Compound & Case & Functional & Remark & Result \\
\hline
F-doped Σ3 (110) twist grain boundary of bcc Mo & interstitial solute, areal density 2.37 nm⁻² & DFT-r2SCAN & - & nearest-neighbor F-Mo distance (shortest) 2.08 Å; Bader charge of the F solute -0.84 e; extra boundary-normal displacement of the grains compared with the clean boundary (positive = expansion) 0.16 Å \\
aqueous complex-formation reaction Ag(H$_{2}$O)$_{5}$⁺ + C$_{3}$H$_{3}$N$_{2}$⁻ = Ag(C$_{3}$H$_{4}$N$_{2}$)(OH)⁰ + 4 H$_{2}$O & ligand, in any protonation state: imidazole & PBE0-D3(BJ)/SMD//B3LYP-D4 with no outer waters & the same calculation in ωB97M-V/SMD missed its lab check; the method's mean absolute error on like measurements is 8.8 log units; a structure keeps a stray imaginary mode & common logarithm of the equilibrium binding constant at 25 °C 16.9 \\
the gas-phase dissociative ionization e⁻ + BCl(OH2) → B(OH2) + Cl⁺ + 2 e⁻ & - & CCSD(T)//ωB97X-D3(BJ) & not checked against measurements & thermodynamic threshold (T = 0 K) 18.06 eV \\
reaction TaNF* + H* → TaN* + HF* on N-terminated ε-TaN(10-11) & - & rev-vdW-DF2 & a reactant or product has no intact minimum & breaking Ta-F bond distance at the TS 3.73 Å; transition-state F–H distance for the bond being formed 0.98 Å; modulus of the imaginary harmonic frequency of the transition structure on a rigid slab 50 1/cm; net charge on the adsorbate at the saddle point (Bader partitioning) -0.20 e; zero-point energy correction to the forward activation energy 0.00 eV \\
Cr single atom on pristine 1T-phase ZrS$_{2}$ monolayer, free-standing & - & rev-vdW-DF2 on r2SCAN+rVV10 geometries & not checked against measurements; may not be converged; assumes that the spin changes freely & out-of-plane migration barrier through the layer from the landing site 2.63 eV \\
amorphous In-Ga-Zn oxide (In:Ga:Zn = 3:1:2) & O atom (neighbours Ga at 1.86 Å (which has 4 O), Zn at 1.86 Å (4 O), In at 2.18 Å (6 O)), defect-free, quenched sample 6 & DFT-r2SCAN & not checked against measurements; a learned potential made the glass & ΔE$_{B}$(O 1s, initial state) with respect to the pristine-film O average -0.06 eV \\
gas-phase ligand-exchange reaction RhH(CO)4 + AlCl3 → RhCl(CO)4 + AlHCl2 & - & ωB97X-D3(BJ) & - & entropy change of the reaction at 298 K and 1 bar 11.2 J/(mol K); reaction zero-point energy change ΔE$_{ZPE}$ -4.6 kJ/mol \\
anatase TiO2 with 1 Ba for Ti and 1 O vacancy in 12 formula units & lowest arrangement found, stress-free & r2SCAN+rVV10 & this method missed its lab check; the rutile cell is probably only metastable; the rutile cell is partly reconstructed; the rutile cell can't hold a distortion that may lower it; the anatase cell is partly reconstructed; these methods wrongly put other TiO2 phases below rutile & E$_{rel}$ (rutile reference) -125.7 meV per formula unit \\
the reaction CH3CH* → CH2CH* + H* on Si-terminated TaSi2(10-12) & - & r2SCAN+rVV10//rev-vdW-DF2 & the same calculation in rev-vdW-DF2 missed its lab check & activation energy from the adsorbed reactant 0.67 eV \\
iPrOH adsorbed on amorphous InGaZnO4 with 6.9 OH per nm² & molecularly adsorbed at 0.86 per nm² & r2SCAN+rVV10 & one small patch, and a learned potential made the glass; the surface is metastable, as it has a lower form & net Bader charge of the adsorbate 0.02 e; adsorbate-induced shift of the vacuum level -0.43 eV \\
the reaction Al(CH3)2Cl* + RuCl2(CO)3* → Al(CH3)2Cl2* + RuCl(CO)3* on Al-terminated RuAl(100) & - & r2SCAN+rVV10//rev-vdW-DF2 & this method puts whole depositions too far uphill & ΔE$_{r}$ (each adsorbed species calculated separately) -0.69 eV \\
c-Si & Pt interstitial, in the lowest-energy configuration along its migration path & DFT-PBEsol & the same calculation in r2SCAN missed its lab check & Ω$_{rel}$ at q = 0 12.6 Å3 \\